First-principles data

Q: What does r2SCAN meta-GGA give for N substituting for O (site 3 of 4) in Mg6CdZnO8 (space group C2/m) (12.5% N)?
A: The M_tot per cell is 1 μ_B and the largest on-site spin moment is 0.695 μ_B.

Task: estimate the r2SCAN+rVV10 result for substitutional Cd on the Li site in lithium manganese dioxide (space group Fddd) (1 of 8 replaced).
Answer: M_tot per cell 1 μ_B and largest on-site spin moment 4.242 μ_B

Task: estimate the r2SCAN meta-GGA result for a neutral vacancy on the Na sublattice (site 2 of 2) in Cl6InNa3 (space group P-31c) (40 atoms per supercell).
Answer: M_tot per cell 1 μ_B and largest on-site spin moment 0.081 μ_B

Q: What does DFT (PBEsol) give for substitutional Ta on the Bi site in rhombohedral dibismuth tritelluride (1 of 14 replaced) (remark: doubtful: the moment doesn't fit the electron count, so bands are partly filled on this k-mesh)?
A: The M_tot per cell is 1.736 μ_B and the largest on-site spin moment is 1.273 μ_B.

Task: estimate the DFT (PBEsol) result for a neutral Li interstitial defect in HfO8TiZr2 (space group P-42m) (24 atoms per supercell).
Answer: M_tot per cell 1 μ_B and largest on-site spin moment 0.315 μ_B

Task: estimate the DFT (PBEsol) result for a neutral vacancy on the O sublattice in Ba2O6UZn (space group Fm-3m) (40 atoms per supercell).
Answer: M_tot per cell 2 μ_B

Task: estimate the DFT (PBEsol) result for P substituting for O (site 6 of 7) in PbZr3O7 (space group P21/m) (1 in 28).
Answer: M_tot per cell 1 μ_B and largest on-site spin moment 0.362 μ_B

Q: What does r2SCAN meta-GGA give for W substituting for Nb in LiNbCl6 (space group R-3) (1 in 4)?
A: The M_tot per cell is 0.994 μ_B and the largest on-site spin moment is 0.771 μ_B.

Q: What does mTASK give for substitutional Fe on the Co site in CoF6Sn (space group R-3) (1 of 4 replaced)?
A: The M_tot per cell is 13 μ_B and the largest on-site spin moment is 3.837 μ_B.

Q: What does HSE06 hybrid DFT give for substitutional Si on the Sb site in Al5As3NSb (space group P1) (1 of 4 replaced) (remark: doubtful)?
A: The M_tot per cell is 0.000 μ_B and the largest on-site spin moment is 0.000 μ_B.

Q: What does DFT-LDA give for Ag substituting for Sr in SrCa2WN4 (space group Pmn21) (1 in 4)?
A: The M_tot per cell is 0.999 μ_B and the largest on-site spin moment is 0.145 μ_B.

Task: estimate the r2SCAN meta-GGA result for substitutional Se on the Ga site in wurtzite gallium monophosphide (x_Se = 6.25%).
Answer: M_tot per cell 1 μ_B and largest on-site spin moment 0.301 μ_B